compound, case, theory, remark, r(Mo-O) [Å], smallest bonded Mo–Cl distance [Å], longest Mo–Cl bond length [Å], molybdenum–platinum bond distance to the surface [Å], vertical position with respect to the top non-H surface atom prior to adsorption [Å]
bare Pt(111), "Mo atom (in Cl3MoO; bonded to O and 3 Cl, and to Pt of the surface) of the adsorbed product of the step MoOCl4 → MoOCl3* + Cl*, coverage 0.94 per nm²", r²SCAN+rVV10, the program warned about the relaxation's electronic state; the product may have lower forms, 1.66, 2.29, 2.45, 2.51, 2.6